DFT results

formula & case & theory & remark & Arrhenius activation energy of the reaction from the adsorbed state (250 °C) [eV] & log10 of the rate constant of the reaction from the adsorbed state in s⁻¹ (250 °C) & log10 of the reverse rate constant in s⁻¹ (250 °C) & log10 of the reaction probability per collision (250 °C) \\
\hline
OH-terminated amorphous SiO2 (4.1 OH nm⁻²) & reaction O-H* + HfCl4 → O-HfCl3* + HCl at a full inhibitor layer of (dimethylamino)trimethylsilane (bound by SiMe3(NMe2) + H* → SiC3H9* + C2H7N; 2.8 per nm²), 10 Pa gas pressure, 1.45 nm² cell & transition-state theory on rev-vdW-DF2//r²SCAN+rVV10 & not checked against measurements; one patch of a glass that a learned potential made; the slab has a lower form; with estimated vibrations & 1.25 & -0.5 & 6.2 & -14.3 \\